Simulation summary

compound; method; remark; result
TiN on top of InAlAs2(110); r2SCAN; -; interface energy E_int 1.75 J/m^2
paraelectric BaAl2O4(0001)/MoSi2-type OsAl2(101) interface; r2SCAN+rVV10; -; "ideal work of separation (W_sep) 2.41 J/m^2; shortest interatomic distance across the interface 1.82 Å; interface dipole -1.24 eV"
1L SnS2 contacted by Cu(110); r2SCAN+rVV10; the sheet didn't stay whole; "unrelaxed work of separation W_sep 3.418 J/m^2; interlayer distance 1.601 Å; contact work function 4.482 eV; sheet-induced vacuum level shift 1.129 eV"
SiO2(101) [I-42d]/rhombohedral Fe2O3(0001) interface; r2SCAN+rVV10; -; "ideal work of separation (W_sep) 1.05 J/m^2; shortest interatomic distance across the interface 1.61 Å; interface dipole 3.02 eV"
ScB12 on top of 6H-SiC(000-1); r2SCAN with HSE06 band edges; this method failed its lab check; "n-type Schottky barrier height 1.70 eV; p-type Schottky barrier height 1.21 eV"
Hf2Cu on top of H-terminated diamond(110); r2SCAN; -; interface energy E_int 1.09 J/m^2
cubic La2O3(110)/fcc Au(110) interface; r2SCAN+rVV10; this method missed its lab check; out-of-plane static dielectric constant of the film 16.7
Pm-3m LaZn(111) on R-3c Al2O3(01-12); r2SCAN+rVV10 with HSE06 band edges; this method failed a lab check: a barrier's change between two metals on one substrate; "n-type Schottky barrier height 3.24 eV; p-type Schottky barrier height 4.95 eV"
I-42d AgGaS2(101) on Pa-3 RuSe2(100); r2SCAN+rVV10; -; "ideal work of separation (W_sep) 0.71 J/m^2; shortest interatomic distance across the interface 2.42 Å; interface dipole 0.74 eV"
hexagonal Ti2GaC(0001)/perovskite YScO3(100); r2SCAN+rVV10 with HSE06 band edges; this method failed a lab check: a barrier's change between two metals on one substrate; "n-type Schottky barrier height 1.62 eV; p-type Schottky barrier height 4.68 eV"
HfAl3 on top of InGaAs2(001); r2SCAN with HSE06 band edges; this method failed its lab check; "n-type Schottky barrier height -0.35 eV; p-type Schottky barrier height 0.87 eV"
cubic SrMg(110)/perovskite GdGaO3(100) interface; r2SCAN+rVV10; this method failed a lab check: work of separation; ideal work of separation (W_sep) 1.54 J/m^2
TiSi2 on top of InAlAs2(110); r2SCAN; -; interface energy E_int 1.41 J/m^2
crystalline CdMo/amorphous HfSiO4 gate stack, interfacial oxygen 4.5 nm⁻²; r2SCAN; a learned potential made the glass; "workfunction of the detached gate metal 4.521 eV; unrelaxed work of separation 1.449 J/m^2"
P-4m2 AlInAs2(100) [zincblende (110)] on P-4m2 AlGaAs2(112) [zincblende (110)], fit 4; HSE06; not checked against measurements; "band offset VBM(AlInAs2) − VBM(AlGaAs2) 0.16 eV; band offset CBM(AlInAs2) − CBM(AlGaAs2) -0.19 eV"
tetragonal Mo2B(001)/defect chalcopyrite ZnIn2Se4(100) interface; r2SCAN+rVV10; -; "shortest interatomic distance across the interface 2.59 Å; interface dipole -0.67 eV"